First-principles data

formula	symmetry	case	observed	method	result
Tm2O2S	P-3m1, trigonal	-	density = 8.59 g/cm³ (X-ray)	r2SCAN+rVV10	mass density 8.66 g cm⁻³
CoGeSb	P21/c	-	-	DFT-r2SCAN	formation enthalpy 0.01 eV per atom
Ni5Ta3O12	R-3, rhombohedral	neutral O-site vacancy	-	DFT-r2SCAN	change in total supercell magnetisation on introducing a vacancy 0.00 μ_B
Cr2Mo3O12	R-3c, rhombohedral	-	-	r2SCAN+U	theoretical smallest direct band-gap energy Eg,dir 3.01 eV